First-principles data

Mo$_{2}$Re$_{2}$S$_{5}$Se$_{3}$ (No. 6) was studied in PBE+D3(BJ), where its lattice constant a equals 5.523 Å, its lattice constant b equals 3.152 Å, its lattice constant c equals 12.33 Å, its density equals 7.440 g/cm³, its mean distance to the nearest neighbour equals 2.423 Å and its β of the conventional cell equals 90.35 °.
InAlPCl (No. 160) was studied in PBE+D3(BJ) (remark: without LO-TO splitting), where its highest zone-center phonon frequency equals 379 cm-1.
3C-SiC (No. 216) was studied in Vashishta (force field), where its energy relative to the R3m structure equals -12.93 meV/atom.
Within DFT-PBE, CrB (No. 62) (remark: doubtful: it includes the strain energy of another functional's geometry) is found to have a formation energy of -0.49 eV/atom. Experiment gives CrB (orthorhombic, Cmcm) a formation enthalpy of -75.4 kJ/mol.